DFT results

Compound  Space group  Theory  Remark  Enthalpy of formation [eV/atom]
rhombohedral Sn₂HgPb₂S₅  R-3m  LDA  doubtful: it includes the strain energy of another functional's geometry  -0.4
Hf2CoN  Cmcm  optB86b-vdW  doubtful: it includes the strain energy of another functional's geometry  -1.1
cubic GaAgCa₂  Fm-3m  OFR2  -  -0.3
Cd4SeTe3  P3m1  r2SCAN  -  -0.6
orthorhombic SnInAu₂Sr  Imm2  PET-OMat-S (machine-learned potential)  -  -0.5
Ruddlesden-Popper Cd₂Rb₃Cl₇  -  r2SCAN  -  -1.8
WHf3Te8  P-6m2  rSCAN  doubtful: it includes the strain energy of another functional's geometry  -0.6
orthorhombic In₂AlCo₆Hf₃  Immm  PBEsol  -  -0.4
rhombohedral Zn₄Cd₃S₇  R3m  mBEEF  doubtful: it includes the strain energy of another functional's geometry  -0.8
AgAlTe2  R-3m  PBEsol  -  -0.2
orthorhombic CoW₂Mo  Ama2  HSE06  -  0.2
PbTa2O6  C2/m  r2SCAN+rVV10  -  -2.7
AlInAsSb  R3m  PBEsol  -  -0.2
tetragonal Li₂KPS₄  I-42m  SevenNet-0 (machine-learned potential)  -  -1.0
BaGeN2  P4/nmm  r2SCAN  doubtful  -0.4
trigonal In₃PSb₂  P3m1  LDA  -  -0.1
FrRbSe4  C2/m  SG4  -  -0.6
BaCaAu2P2  P-3m1  PET-MAD-S 1.6 (machine-learned potential)  -  -1.0
orthorhombic MgBaS₂  Pmmn  HSE06  -  -1.9
trigonal Cd₄SSeTe₂  P3m1  LDA  -  -0.5
orthorhombic SnGe₂Pb₂  Imm2  HSE06  -  0.2
tetragonal SnZn₂GeN₄  I-4  r2SCAN  -  -0.2
rhombohedral Al₃GaP₂As₂  R3m  HSE06  -  -0.6
tetragonal PtFe₂Mn  I4/mmm  MACE-MPA-0 (machine-learned potential)  not the ground state; doubtful: it relaxed to a cell whose proportions differ from the given one's by over 8%  -0.1
tetragonal Li₂ClBr  I-42d  SevenNet-l3i5 (machine-learned potential)  -  -1.7
monoclinic Lu₄N₂O₃  C2/m  LDA  doubtful: it includes the strain energy of another functional's geometry  -2.9
triclinic HfAg₂Cs₂Se₃S  P1  LDA  doubtful: it includes the strain energy of another functional's geometry  -1.0
orthorhombic Sr₈Sb₃As  Amm2  rSCAN  doubtful: it includes the strain energy of another functional's geometry  -1.0
trigonal TiP₂O₆F₂  P-3  r2SCAN+D3(BJ)  -  -2.8
hexagonal TiZrNSe  P-6m2  LAK  -  -1.4
hexagonal AgRbS  P-6m2  MS0  -  -0.7
rhombohedral Zn₃CaSe₄  R3m  PBEsol  -  -0.9